{"formula": "GaAlS2Se", "sg": "Cm", "case": "-2.4% uniaxial strain along [010]", "xc": "r²SCAN", "mean atomic volume [Å3/atom]": 22.7}
{"formula": "wurtz-stannite Ag2ZnSiS4", "case": "-1% biaxial strain in the (001) plane", "xc": "PBEsol", "mean atomic volume [Å3/atom]": 19.9}